1. Cr4 V3 (R3m): PBEsol formation energy -0.1 eV per atom
2. Al4 Si2 Th1 (Cmmm): r²SCAN+rVV10 formation energy -0.2 eV per atom
3. V2Mn4Al3 (P-3m1): r2SCAN formation energy -0.3 eV per atom
4. O8 Si1 Zr3 (I-42m): PBE0 formation energy -3.4 eV per atom
5. TbCuGe (P63mc): r2SCAN formation energy -0.8 eV per atom
6. NaV6Se8 (R-3): r²SCAN+rVV10 formation energy -1.0 eV per atom
7. antifluorite Be₂C: r²SCAN+rVV10 formation energy -0.3 eV per atom [observed: formation enthalpy -28 kcal/mol (cubic)]
8. Ag2 Ge1 Mg1 Te4 (I-42m): r2SCAN formation energy -0.3 eV per atom
9. Ba3 Sn2 (R-3): HSE06 formation energy -0.7 eV per atom
10. Co4 Fe3 Ge1 (Im-3m): r2SCAN formation energy -0.2 eV per atom
11. Na1 Te4 Y1 (P4/nbm): r²SCANh formation energy -1.1 eV per atom
12. Bi1 Li6 Pb1 (P4/mmm): r²SCAN+rVV10 formation energy -0.5 eV per atom
13. Bi1 Li1 S2 (R-3m): r²SCAN+rVV10 formation energy -0.9 eV per atom
14. Li2PO2N (Cmc21): r²SCAN+rVV10 formation energy -2.1 eV per atom
15. Co4 Sc5 Zr1 (P4/mmm): r2SCAN formation energy -0.2 eV per atom
16. Ga16Te8Se31S (Cm): HSEsol formation energy -0.5 eV per atom